Computed values

With HSE06, we obtain for a rhombohedral ScYCS(11-20) slab (space group R3m) (film thickness 8.9 Å) an ionization potential of 3.6 eV. Calculations on a tetragonal NaBTiO4(100) slab (space group I-4) (film thickness 4.9 Å) with HSE06 yield an ionization potential of 6.7 eV. With HSE06, we obtain for a rhombohedral HgCaBr2(11-20) slab (space group R-3m) (film thickness 10.4 Å) (remark: doubtful: the result may owe much to the strain of another method's geometry) an ionization potential of 5.2 eV. Calculations on an orthorhombic Ag2S(001) slab (space group P2_12_12_1) (film thickness 10.6 Å) with r²SCAN+D3(BJ) yield an ionization potential of 5.5 eV. With HSE06, we obtain for a ramsdellite TiO2(100) slab (film thickness 9.4 Å) an ionization potential of 9.1 eV. Experimentally, TiO2 (anatase, I41/amd) has an ionisation energy of 7.3 eV (valence band maximum relative to vacuum). With PBEsol, we obtain for substitutional S on the Se site (S_{Se}) (next to 2 Hf and 1 Te) in a sheet of HfTeSe4 (1 out of 24) an ionization potential of 5.6 eV. With r²SCAN+D3(BJ)-ATM, we obtain for an ilmenite-type ZnSiO3(11-20) slab (film thickness 4.8 Å) an ionization potential of 7.1 eV. With HSE03, we obtain for a tetragonal MoTa2Si2(100) slab (space group P4/mbm) (film thickness 6.5 Å) an ionization potential of 4.6 eV. Calculations on an orthorhombic Rb4FrH5(100) slab (space group Immm) (film thickness 8.5 Å) with r²SCAN yield an ionization potential of 3.2 eV. With HSE06, we obtain for a monoclinic ordered In0.6Al0.4P(010) slab (space group Cm) (film thickness 8.1 Å) an ionization potential of 5.9 eV. Calculations on a 2D sheet of orthorhombic Sn2CdS3 (space group Imm2) (1 monolayer) with HSE06 yield an ionization potential of 4.8 eV. With HSE06, we obtain for the (010) surface of BeZnTe2 (space group Cm) (8.2 Å film) an ionization potential of 5.8 eV. Calculations on a trigonal Zn2MgP2(11-20) slab (space group P-3m1) (film thickness 3.9 Å) with TASK yield an ionization potential of 5.1 eV. With HSE06, we obtain for a trigonal AlTaN2(11-20) slab (space group P3m1) (film thickness 4.7 Å) an ionization potential of 3.4 eV. With rVV10, we obtain for a 2D sheet of monoclinic ordered Hf0.5Ti0.5S2 (space group C2/m) (2-layer stack) (remark: doubtful: the cells may differ in a second way, such as a distortion that only some of them made, so their differences needn't come from the stated change) an ionization potential of 6.3 eV. Calculations on an orthorhombic CuYS2(100) slab (space group Pnma) (film thickness 6.6 Å) with r²SCAN yield an ionization potential of 5.5 eV. Calculations on a neutral Cr vacancy defect (Vac_{Cr}) in a sheet of CrCu2S4 (supercell size: 28 atoms) with PBEsol yield an ionization potential of 5.6 eV. Calculations on a cubic RhAsS(001) slab (space group P2_13) (film thickness 11.5 Å) with sX-LDA yield an ionization potential of 5.5 eV. Calculations on a rhombohedral ordered Hg0.4Zn0.6Se0.6Te0.4(11-20) slab (space group R3m) (film thickness 6.3 Å) with r²SCAN yield an ionization potential of 5.6 eV. Calculations on a 2D sheet of monoclinic AsP (space group P2/m) (1 monolayer) with rVV10 yield an ionization potential of 5.9 eV. With HSEsol, we obtain for a trigonal MgAs2O6(11-20) slab (space group P-31m) (film thickness 9.6 Å) an ionization potential of 8.9 eV. With LDA, we obtain for a tetragonal MgCs2Cl4(100) slab (space group I4/mmm) (film thickness 5.1 Å) an ionization potential of 6.0 eV. With r²SCAN+D3(BJ)-ATM, we obtain for the (010) surface of Cs2SrSn2Se4 (space group C2/m) (8.5 Å film) (remark: doubtful: the cells may differ in a second way, such as a distortion that only some of them made, so their differences needn't come from the stated change) an ionization potential of 4.2 eV. Calculations on an orthorhombic Mg2RaS3(010) slab (space group Immm) (film thickness 5.2 Å) with HLE16 yield an ionization potential of 6.3 eV. With HLE16, we obtain for an orthorhombic ordered Hg0.5Zn0.5Se(100) slab (space group Pna2_1) (film thickness 14.3 Å) an ionization potential of 7.1 eV. Calculations on the (100) surface of HfGeO4 (space group P4/nbm) (7.6 Å film) with TASK yield an ionization potential of 7.8 eV. With PBEsol, we obtain for a rhombohedral Ga4HgAs4S(11-20) slab (space group R3m) (film thickness 4.0 Å) (remark: doubtful: the cells may differ in a second way, such as a distortion that only some of them made, so their differences needn't come from the stated change) an ionization potential of 5.4 eV. With r²SCAN+rVV10, we obtain for a trigonal CdGeTeO6(11-20) slab (space group P312) (film thickness 5.1 Å) an ionization potential of 7.7 eV. With PBEsol+SOC, we obtain for a (10-10) slab of BaO (~8 Å thick, outermost Ba replaced by Pb) an ionization potential of 4.6 eV. Calculations on a neutral Au vacancy defect (Vac_{Au}) in a sheet of InAuTe2 (supercell size: 32 atoms) with HSE06 yield an ionization potential of 5.8 eV. With EV93, we obtain for a rhombohedral ordered K0.5Na0.5HgBr3(11-20) slab (space group R-3) (film thickness 7.1 Å) an ionization potential of 6.4 eV. With HSE06, we obtain for the (110) surface of SnGe3 (space group I-42d) (10.4 Å film, hydrogen-capped) an ionization potential of 4.7 eV.